{"formula": "inverse Heusler GaFeMn2", "sg": "#216", "case": "(110) surface plane, thickness t = 4.0 Å", "xc": "PBEsol", "N(E) within ~0.2 eV of EF [states/eV per atom]": 1.465, "spin polarization around the Fermi energy [%]": -13.81, "max. atomic spin moment ms [μB]": 2.885}
{"formula": "Si6CSn5", "sg": "#5", "xc": "SevenNet-0 (machine-learned potential)", "Debye temperature (elastic) [K]": 256.5}